{"compound": "AcSCl", "space_group": "F-43m", "system": "Se_Cl center, 1 of 16 replaced", "method": "r2SCAN meta-GGA", "M_tot per cell [μB]": 1, "highest spin moment of any atom [μB]": 0.363}
{"compound": "Zr2ZnAl", "space_group": "I4/mmm", "system": "Pb substituting for Al, 1 in 8", "method": "TM", "DOS within ~0.4 eV of EF [states/eV per atom]": 0.740}
{"compound": "YZnAsO", "space_group": "R-3m", "system": "(11-20) surface, 5.9 Å film", "method": "DFT-LDA", "E_vac − E_VBM [eV]": 4.4}
{"compound": "HfZrO3", "space_group": "C2/m", "method": "DFT (PBEsol)", "DOS within ~0.4 eV of EF [states/eV per atom]": 0.317}
{"compound": "SrCuSb", "space_group": "P63/mmc", "method": "r2SCAN+D3(BJ)-ATM", "V/N [A^3/atom]": 26}
{"compound": "Ti4GaC2S", "space_group": "P-6m2", "system": "Hg_Ga center, 1 of 4 replaced", "method": "HSE06 hybrid DFT", "substitution energy [eV]": 0.8}
{"compound": "AgBi3O4Br2", "space_group": "Amm2", "system": "(110) facet, 7.8 Å slab", "method": "HSE06 hybrid DFT", "calculated VBM–CBM gap [eV]": 2.9}
{"compound": "HfW3N2", "space_group": "P4mm", "method": "HSEsol", "DOS within ~0.4 eV of EF [states/eV per atom]": 0.236}
{"compound": "V5Al2", "space_group": "C2/m", "system": "(001) facet, 6.6 Å slab", "method": "r2SCAN-L", "DOS within ~0.2 eV of EF [states/eV per atom]": 1.248}
{"compound": "Sr3GeO", "space_group": "Imma", "method": "HSE06 hybrid DFT", "electron effective mass [m_e]": 0.14}
{"compound": "MgZr6N", "space_group": "P-1", "system": "Va_Zr^× center (14-fold site), 24-atom supercell", "method": "r2SCAN meta-GGA", "DOS within ~0.4 eV of EF [states/eV per atom]": 0.912}
{"compound": "Pt5Se9Te", "space_group": "Cm", "system": "sheet, 2 layers", "method": "r2SCAN+rVV10+SOC", "remark": "doubtful", "E_vac − E_VBM [eV]": 5.2}
{"compound": "Cs3MnH5", "space_group": "I4/mcm", "system": "Rb_Cs center (8-fold site), 1 of 12 replaced", "method": "HSE06 hybrid DFT", "calculated largest eigenvalue gap in the neighborhood of the Fermi level [eV]": 3.315, "calculated electronic gap between occupied and empty levels [eV]": 3.315, "M_tot per cell [μB]": 20, "highest spin moment of any atom [μB]": 3.848}
{"compound": "ScAgF4", "space_group": "P21/c", "method": "HISS", "calculated direct band gap [eV]": 5.285}
{"compound": "Ag4SnSe5", "space_group": "I4/m", "system": "Se_Ag^× center, 40-atom supercell, referenced to the pure elements", "method": "DFT-LDA", "remark": "doubtful: it includes the strain energy of another functional's geometry", "formation energy [eV]": 0.1}
{"compound": "PbZnTe2", "space_group": "R3m", "system": "sheet, 3 layers", "method": "rVV10", "cleavage energy [J m⁻²]": 0.3}
{"compound": "KAuO2", "space_group": "Cmcm", "system": "(100) surface, 4.3 Å film", "method": "HSE06 hybrid DFT", "calculated VBM–CBM gap [eV]": 3.5}
{"compound": "ordered GaSe0.375S0.625", "space_group": "P3m1", "system": "Va_Se^× center (site 2 of 3), 48-atom supercell", "method": "DD-r2SCANH", "calculated largest eigenvalue gap in the neighborhood of the Fermi level [eV]": 1.740, "calculated electronic gap between occupied and empty levels [eV]": 1.740}
{"compound": "PuOI", "space_group": "P4/nmm", "method": "LDA+U", "highest spin moment of any atom [μB]": 5.078}
{"compound": "MgSbTe2Br", "space_group": "C2/m", "method": "AM05", "ΔHf [eV per atom]": -0.6}
{"compound": "Ni2Si", "space_group": "P-62m", "system": "As substituting for Si (11-fold site), 1 in 9", "method": "r2SCAN meta-GGA", "substitution energy [eV]": 0.9}
{"compound": "TaCo3", "space_group": "I4/mmm", "system": "(100) facet, 5.4 Å slab", "method": "DFT (PBEsol)", "γ_surf [J m⁻²]": 3.2}
{"compound": "La2InBi5", "space_group": "Cmmm", "system": "Sn_In center, 1 of 4 replaced", "method": "r2SCAN meta-GGA", "DOS within ~0.4 eV of EF [states/eV per atom]": 0.558}
{"compound": "TiCr2MnO8", "space_group": "Cm", "method": "DFT (PBEsol)", "Hill-averaged shear modulus GH [GPa]": 73.67, "Hill Young's modulus EH [GPa]": 196.6, "maximum phonon frequency at Γ (simulation cell) [cm^-1]": 814.0, "highest spin moment of any atom [μB]": 2.477, "ΔE_mix vs. Cm Cr3MnO8 and Cm Ti3MnO8 [meV atom⁻¹]": -0.893, "Poisson's ratio νH in the Hill approximation": 0.334}